At the PBEsol+DMFT at 600 K, paramagnetic level, orthorhombic Sr₃Co₂O₆ (strontium cobalt oxide) in Ccce, orthorhombic shows a largest instantaneous local moment along one axis by DMFT of 3.67 μB, a paramagnet's largest lasting local moment along one axis by DMFT of 3.60 μB and a gap of the paramagnet by DMFT of 1.9 eV.

According to PBEsol+DMFT at 600 K, paramagnetic, monoclinic ScV₂O₆ (scandium vanadium oxide) in Cm, monoclinic has a largest instantaneous local moment along one axis by DMFT of 1.62 μB, a paramagnet's largest lasting local moment along one axis by DMFT of 0.99 μB and a gap of the paramagnet by DMFT of 0.8 eV.

According to r2SCAN+DMFT at 600 K, paramagnetic, Ti2V2O7 in C2/m has a largest instantaneous local moment along one axis by DMFT of 2.13 μB, a paramagnet's largest lasting local moment along one axis by DMFT of 1.94 μB and a gap of the paramagnet by DMFT of 1.5 eV.

According to r2SCAN+DMFT at 600 K, paramagnetic, orthorhombic BiCu₃O₆ (bismuth copper oxide) in Cmmm, orthorhombic has a largest instantaneous local moment along one axis by DMFT of 0.93 μB, a paramagnet's largest lasting local moment along one axis by DMFT of 0.41 μB and a paramagnet's gap by DMFT of 0.0 eV.

According to PBEsol+DMFT at 600 K, paramagnetic, monoclinic ordered MoOBr₀.₅Cl₂.₅ in P2₁, monoclinic has a largest instantaneous local moment along one axis by DMFT of 1.73 μB, a paramagnet's largest lasting local moment along one axis by DMFT of 0.89 μB and a gap of the paramagnet by DMFT of 0.4 eV.

At the PBEsol+DMFT at 600 K, paramagnetic level, triclinic MgFe₄O₅ (magnesium iron oxide) in P1̄, triclinic shows a largest instantaneous local moment along one axis by DMFT of 3.87 μB, a paramagnet's largest lasting local moment along one axis by DMFT of 3.85 μB and a gap of the paramagnet by DMFT of 2.5 eV.

At the r2SCAN+DMFT at 600 K, paramagnetic level, rhombohedral BiNi₂ScO₆ (bismuth nickel scandium oxide) in R3, rhombohedral shows a largest instantaneous local moment along one axis by DMFT of 1.90 μB and a paramagnet's largest lasting local moment along one axis by DMFT of 1.86 μB.

At the PBEsol+DMFT at 600 K, paramagnetic level, orthorhombic ZnNiRuO₄ (zinc nickel ruthenium oxide) in Imm2, orthorhombic shows a largest instantaneous local moment along one axis by DMFT of 2.01 μB, a paramagnet's largest lasting local moment along one axis by DMFT of 1.84 μB and a gap of the paramagnet by DMFT of 0.0 eV.

At the PBEsol+DMFT at 600 K, paramagnetic level, MnZrO3 in Ibca shows a largest instantaneous local moment along one axis by DMFT of 4.86 μB, a paramagnet's largest lasting local moment along one axis by DMFT of 4.84 μB and a gap of the paramagnet by DMFT of 3.3 eV.

At the PBEsol+DMFT at 600 K, paramagnetic level, NaSrNbVO6 in P21 shows a largest instantaneous local moment along one axis by DMFT of 1.56 μB, a paramagnet's largest lasting local moment along one axis by DMFT of 0.94 μB and a paramagnet's gap by DMFT of 0.3 eV.

According to r2SCAN+DMFT at 600 K, paramagnetic, trigonal Ba₂La₃Ti₂Nb₂O₁₅ in P3̄c1, trigonal has a largest instantaneous local moment along one axis by DMFT of 1.22 μB, a paramagnet's largest lasting local moment along one axis by DMFT of 0.30 μB and a paramagnet's gap by DMFT of 0.0 eV.

At the r2SCAN+DMFT at 600 K, paramagnetic level, tetragonal Mg₇NiO₈ (magnesium nickel oxide) in P4/mmm, tetragonal shows a largest instantaneous local moment along one axis by DMFT of 1.91 μB, a paramagnet's largest lasting local moment along one axis by DMFT of 1.88 μB and a gap of the paramagnet by DMFT of 5.4 eV.